Computed values

| formula | system | method | N↑ − N↓ in the atom's Voronoi cell [electrons] |
|---|---|---|---|
| elemental silicon-I | pair made of a substitutional Al atom and a substitutional Al atom, charge -1, spin 1/2, about D3d symmetry, nucleus: Si with 4 Si at 2.34 to 2.36 Å, 3.89 Å from the atom with the most spin, mean of 12 alike | DD-PBE0 on HSE06 geometries | 0.000 |